With HSE06 hybrid DFT, we obtain for La6In2GaGe (F222) a D(E) averaged from about 0.4 eV below to about 0.4 eV above E_F of 0.620 states/eV per atom.